DFT results

HF-induced rupture of the Zn–O bond of Zn(OH)(H2O)2–OGa(OH)2(H2O) in aqueous medium (cluster representing an oxide of In, Ga, Zn or Sn, like IGZO or ITO) (3 added explicit waters, c(etchant) = 1 mol/L, via initial addition of the new group to the metal) was studied in r2SCAN-D4/SMD//B3LYP-D4 (remark: this method missed its lab check; includes the metal's uptake of water; the metal may hold too few waters; forms with a further bridge, which can be much lower, were left out), where its Gibbs energy of the reactant complex relative to the separated reactants (25 °C) equals -31.7 kJ/mol, its Gibbs energy of the first transition state relative to the separated reactants (Zn-F forms, 25 °C) equals -19.1 kJ/mol, its Gibbs energy of the intermediate relative to the separated reactants (with the bond whole and a new group other than water on the metal, 25 °C) equals -37.2 kJ/mol, its Gibbs energy of the second transition state relative to the separated reactants (Zn-O breaks, 25 °C) equals -13.4 kJ/mol and its Gibbs energy of the product complex relative to the separated reactants (25 °C) equals -32.8 kJ/mol. Within PBE0-D3(BJ)/SMD//B3LYP-D4, the aqueous cleavage of the Hf-O bond of Hf(OH)3-OSi(OH)3 (a cluster model of a silicate of Hf) by acid hydrolysis with H3O⁺ (3 further explicit waters, etchant at 1 mol/L, hydrolysis) (remark: this method missed its lab check; includes the metal's uptake of water; the metal may hold too few waters; forms with a further bridge, which can be much lower, were left out) is found to have a Gibbs energy of the reactant complex relative to the separated reactants (25 °C) of -51.1 kJ/mol, a Gibbs energy of the transition state relative to the separated reactants (Hf-O breaks, 25 °C) of 6.0 kJ/mol and a Gibbs energy of the product complex relative to the separated reactants (25 °C) of -29.5 kJ/mol. H3PO4 attack on an InCl2(H2O)-AsH2 cluster representing InAs with In–As bond rupture in aqueous medium (3 added explicit waters, c(etchant) = 1 mol/L, via initial addition of the new group to the metal) was studied in PBE0-D3(BJ)/SMD//B3LYP-D4 (remark: this method missed its lab check; includes the metal's uptake of water; the metal may hold too few waters), where its Gibbs energy of the reactant complex relative to the separated reactants (25 °C) equals 7.3 kJ/mol, its Gibbs energy of the first transition state relative to the separated reactants (In-O forms, 25 °C) equals 24.8 kJ/mol, its Gibbs energy of the first intermediate relative to the separated reactants (with the bond whole and a new group other than water on the metal, 25 °C) equals -10.9 kJ/mol, its Gibbs energy of the second transition state relative to the separated reactants (H transfer, 25 °C) equals 46.8 kJ/mol, its Gibbs energy of the second intermediate relative to the separated reactants (with the bond whole and a new group other than water on the metal, 25 °C) equals 15.9 kJ/mol and its Gibbs energy of the third transition state relative to the separated reactants (In-As breaks, 25 °C) equals 37.8 kJ/mol. the aqueous cleavage of the Si-N bond of Si(NH2)2F-N(SiH3)2 (a cluster model of silicon nitride) by H3PO4 (3 further explicit waters, etchant at 1 mol/L, associative path) was studied in LC-ωPBE-D3(BJ)/SMD//B3LYP-D4 (remark: this method missed its lab check), where its Gibbs energy of the reactant complex relative to the separated reactants (25 °C) equals 5.8 kJ/mol, its Gibbs energy of the first transition state relative to the separated reactants (Si-O forms, 25 °C) equals 19.3 kJ/mol, its Gibbs energy of the first intermediate relative to the separated reactants (adduct, 25 °C) equals -17.6 kJ/mol, its Gibbs energy of the second transition state relative to the separated reactants (2 H transfers, 25 °C) equals -7.0 kJ/mol, its Gibbs energy of the second intermediate relative to the separated reactants (adduct, 25 °C) equals -47.3 kJ/mol and its Gibbs energy of the third transition state relative to the separated reactants (Si-O forms, 25 °C) equals -41.6 kJ/mol. acid-mediated (H3O⁺) hydrolytic scission of the Si–O bond in aqueous Si(OH)3-OZr(OH)3 (a molecular model of zirconium silicate) (with 3 extra explicit water molecules and 1 M etchant, via an associative route) was studied in ωB97M-V/SMD//B3LYP-D4 (remark: this method missed its lab check; includes the metal's uptake of water; the metal may hold too few waters; forms with a further bridge, which can be much lower, were left out), where its Gibbs energy of the reactant complex relative to the separated reactants (25 °C) equals -57.2 kJ/mol, its Gibbs energy of the first transition state relative to the separated reactants (Si-O forms, 25 °C) equals 18.1 kJ/mol, its Gibbs energy of the first intermediate relative to the separated reactants (adduct, 25 °C) equals 11.3 kJ/mol, its Gibbs energy of the second intermediate relative to the separated reactants (adduct, 25 °C) equals -3.4 kJ/mol, its Gibbs energy of the third transition state relative to the separated reactants (Si-O breaks, 25 °C) equals 9.4 kJ/mol and its Gibbs energy of the product complex relative to the separated reactants (25 °C) equals -37.3 kJ/mol. Within LC-ωPBE-D3(BJ)/SMD//B3LYP-D4, acidic hydrolysis of [GeF4-F]⁻ at the Ge-F bond by H3O⁺(aq) (with 3 extra explicit water molecules and 1 M etchant, via an associative route) (remark: this method missed its lab check) is found to have a Gibbs energy of the reactant complex relative to the separated reactants (25 °C) of 31.1 kJ/mol, a Gibbs energy of the intermediate relative to the separated reactants (adduct, 25 °C) of 11.4 kJ/mol, a Gibbs energy of the second transition state relative to the separated reactants (Ge-F breaks and 2 H transfers, 25 °C) of 63.0 kJ/mol and a Gibbs energy of the product complex relative to the separated reactants (25 °C) of 22.9 kJ/mol. the aqueous cleavage of the Ge-Te bond of GeH2(OH)-TeGeH3 (a cluster model of GeTe) by OH⁻ (3 further explicit waters, etchant at 1 mol/L, direct path with no adduct) was studied in LC-ωPBE-D3(BJ)/SMD//B3LYP-D4 (remark: this method missed its lab check), where its Gibbs energy of the reactant complex relative to the separated reactants (25 °C) equals 10.7 kJ/mol, its Gibbs energy of the transition state relative to the separated reactants (Ge-O forms and Ge-Te breaks, 25 °C) equals 52.6 kJ/mol and its Gibbs energy of the product complex relative to the separated reactants (25 °C) equals -22.1 kJ/mol. the reaction Si(OH)F2-SiH3 + H2O (Si-Si cleavage, aqueous, Si cluster model) (neat H₂O, associative path, 3 added explicit H₂O) was studied in r2SCAN-D4/SMD//B3LYP-D4 (remark: this method missed its lab check), where its Gibbs energy of the reactant complex relative to the separated reactants (25 °C) equals 7.4 kJ/mol, its Gibbs energy of the first transition state relative to the separated reactants (Si-O forms and 2 H transfers, 25 °C) equals 40.1 kJ/mol, its Gibbs energy of the intermediate relative to the separated reactants (adduct, 25 °C) equals 22.5 kJ/mol, its Gibbs energy of the second transition state relative to the separated reactants (Si-Si breaks and 3 H transfers, 25 °C) equals 84.3 kJ/mol and its Gibbs energy of the product complex relative to the separated reactants (25 °C) equals -106.6 kJ/mol. hydrolytic Si–O bond scission of SiF3-OH by H3O⁺ in aqueous acid (with 3 extra explicit water molecules and 1 M etchant, via an associative route) was studied in r2SCAN-D4/SMD//B3LYP-D4 (remark: this method missed its lab check; probably too high, as the hydronium must stay beside the bond), where its Gibbs energy of the reactant complex relative to the separated reactants (25 °C) equals 26.3 kJ/mol, its Gibbs energy of the first transition state relative to the separated reactants (Si-O forms, 25 °C) equals 48.9 kJ/mol, its Gibbs energy of the first intermediate relative to the separated reactants (adduct, 25 °C) equals 43.6 kJ/mol, its Gibbs energy of the second transition state relative to the separated reactants (2 H transfers, 25 °C) equals 60.7 kJ/mol, its Gibbs energy of the second intermediate relative to the separated reactants (adduct, 25 °C) equals 43.0 kJ/mol and its Gibbs energy of the third transition state relative to the separated reactants (Si-O breaks, 25 °C) equals 50.2 kJ/mol. HF attack on a SiH2(OH)-SnH3 cluster representing SiGeSn with Si–Sn bond rupture in aqueous medium (with 3 extra explicit water molecules and 1 M etchant, via an associative route) was studied in r2SCAN-D4/SMD//B3LYP-D4 (remark: this method missed its lab check), where its Gibbs energy of the reactant complex relative to the separated reactants (25 °C) equals 18.1 kJ/mol, its Gibbs energy of the first intermediate relative to the separated reactants (adduct, 25 °C) equals 50.1 kJ/mol, its Gibbs energy of the second intermediate relative to the separated reactants (adduct, 25 °C) equals 14.7 kJ/mol, its Gibbs energy of the third transition state relative to the separated reactants (Si-Sn breaks and H transfer, 25 °C) equals 30.9 kJ/mol, its Gibbs energy of the third intermediate relative to the separated reactants (with the bond broken and a new group on the center, 25 °C) equals 1.9 kJ/mol and its Gibbs energy of the fourth transition state relative to the separated reactants (H transfer, 25 °C) equals 12.6 kJ/mol. Within ωB97M-V/SMD//B3LYP-D4, the aqueous cleavage of the Si-O bond of Si(CH3)2-O in the ring Si(CH3)2O(SiH2O)2 (a cluster model of a low-k organosilicate) by acid hydrolysis with H3O⁺ (3 further explicit waters, etchant at 1 mol/L, direct path with no adduct) (remark: this method missed its lab check; probably too high, as the hydronium must stay beside the bond) is found to have a Gibbs energy of the reactant complex relative to the separated reactants (25 °C) of 36.3 kJ/mol, a Gibbs energy of the transition state relative to the separated reactants (Si-O forms, Si-O breaks and 2 H transfers, 25 °C) of 100.3 kJ/mol and a Gibbs energy of the product complex relative to the separated reactants (25 °C) of 42.2 kJ/mol. H3PO4 attack on SiH2(OH)–OSiH3 (molecular model of hydridosilsesquioxane) in water with cleavage of the Si–O bond (with 3 extra explicit water molecules and 1 M etchant, via an associative route) was studied in PBE0-D3(BJ)/SMD//B3LYP-D4 (remark: this method missed its lab check), where its Gibbs energy of the reactant complex relative to the separated reactants (25 °C) equals 15.1 kJ/mol, its Gibbs energy of the first transition state relative to the separated reactants (Si-O forms, 25 °C) equals 64.1 kJ/mol, its Gibbs energy of the intermediate relative to the separated reactants (adduct, 25 °C) equals 57.5 kJ/mol, its Gibbs energy of the second transition state relative to the separated reactants (Si-O breaks and H transfer, 25 °C) equals 57.3 kJ/mol and its Gibbs energy of the product complex relative to the separated reactants (25 °C) equals 28.7 kJ/mol.